Task: estimate the r²SCAN result for CrNi₂Se₄ in Imma, #74.
Answer: electric field gradient (EFG) Vzz at chromium nuclei 0.92 ×10²¹ V/m², EFG asymmetry parameter η at the Cr site 0.75, Cr quadrupolar coupling constant CQ (absolute value) 3.33 MHz and max. NQR freq. (Cr) 1.82 MHz

Task: estimate the r²SCAN result for AlIrNb in P-62m, #189.
Answer: density of states at the Fermi level 0.41 per eV per atom

Q: What does r2SCAN+U give for BaF₄V in Cmcm, #63?
A: The formation energy from the elements is -3.59 eV per atom.

Task: estimate the r2SCAN + SOC result for NaBaP3O6N3H3 in C2/m.
Answer: spin-orbit-induced spin splitting in the valence band 0.00 meV, linear spin-splitting coefficient for holes 0.00 eV Å, conduction-band spin splitting 0.00 meV and k-linear conduction-band spin-splitting coefficient 0.00 eV Å